First-principles data

DFT (r2SCAN) predicts that the (103) face of Nb4TiHf [No. 123] has a workfunction of 4.52 eV.
DFT (r2SCAN) predicts that the (116) surface of ErNi2P2 [I4/mmm] (no spin) has a workfunction of 3.94 eV.
DFT (r2SCAN) predicts that the (311) face of Sn2Pt6B [No. 225] has a workfunction of 4.89 eV.
DFT (r2SCAN) gives the (001) surface of Ru2ZnAs2 [P-4c2] a workfunction of 4.57 eV.
DFT (r2SCAN) gives the (011) face of Ag8Ba [No. 63] a workfunction of 3.60 eV.
DFT (r2SCAN) predicts that the (101) face of AgK2 [No. 140] has a workfunction of 2.15 eV.
DFT (r2SCAN) predicts that the (110) face of B20 cobalt monosilicide [No. 198] (non-spin-polarized) has a workfunction of 5.06 eV. As measured, CoSi (P213) has a work function of 4.87 eV (polycrystal).
DFT (r2SCAN) predicts that the (10-10) surface of Ta3C2N [P63/mmc] has a workfunction of 3.99 eV.
DFT (PBEsol) predicts that the (10-11) surface of Ca2Pt3In [R-3m] has a workfunction of 3.12 eV.
DFT (r2SCAN) predicts that the (110) surface of SnGe [F-43m] has a workfunction of 4.62 eV.
r2SCAN+rVV10 predicts that the (110) face of PtTe4 [No. 83] has a workfunction of 4.71 eV.
DFT (r2SCAN) gives the (101) face of MoNb4Hf [No. 51] a workfunction of 3.79 eV.
DFT (r2SCAN) predicts that the (0001) face of Ga3Tb [No. 194] has a workfunction of 3.88 eV.
DFT (r2SCAN) predicts that the (10-12) face of ruthenium monoboride [No. 194] has a workfunction of 4.86 eV.
DFT (r2SCAN) predicts that the (013) face of dinickel silicide [No. 62] (non-spin-polarized) has a workfunction of 5.10 eV. Experimentally, Ni2Si (Pnma) has a work function of 4.9 eV.
r2SCAN+rVV10 predicts that the (10-10) face of Tc3Mo2Nb [No. 164] has a workfunction of 4.29 eV.
r2SCAN+rVV10 gives the (151) surface of Li3SnGe2 [Cmmm] a workfunction of 3.83 eV.
r2SCAN+D4 gives the (001) face of zirconium tritelluride [No. 11] a workfunction of 4.97 eV.
DFT (PBEsol) gives the (311) surface of VWTc2 [Fm-3m] a workfunction of 4.13 eV.
DFT (r2SCAN) gives the (100) surface of SiC2 [P42/mmc] a workfunction of 5.30 eV.
r2SCAN+rVV10 gives the (310) face of In4GeTe5 [No. 87] a workfunction of 4.46 eV.
DFT (r2SCAN) predicts that the (111) face of Pt2NiTa [No. 139] (non-spin-polarized) has a workfunction of 4.72 eV.
DFT (r2SCAN) predicts that the (101) surface of Na4Pd2O [I4/mmm] has a workfunction of 2.58 eV.
DFT (r2SCAN) gives the (113) face of In5HgZrLu [No. 123] a workfunction of 4.05 eV.
DFT (PBEsol) gives the (31-1) surface of U2Mo2C3 [C2/m] a workfunction of 3.52 eV.
DFT (r2SCAN) gives the (10-10) face of H-phase AlTi2N a workfunction of 3.95 eV.
DFT (PBEsol) predicts that the (01-18) surface of Y4NiRh2Pd [R-3m] (no spin) has a workfunction of 3.43 eV.
DFT (r2SCAN) gives the (111) surface of MoSi2 [Cccm] a workfunction of 4.57 eV. In the lab, MoSi2 (I4/mmm) shows a work function of 4.73 eV.
DFT (r2SCAN) gives the (113) surface of Ni4BeSi [P4/mmm] (no spin) a workfunction of 5.03 eV.
DFT (r2SCAN) gives the (210) face of TcW [No. 131] a workfunction of 4.54 eV.
DFT (r2SCAN) gives the (011) surface of Co7ZnB4 [Cmmm] a workfunction of 4.61 eV.
DFT (PBEsol) gives the (331) face of RhRuTi2 [No. 225] a workfunction of 4.16 eV.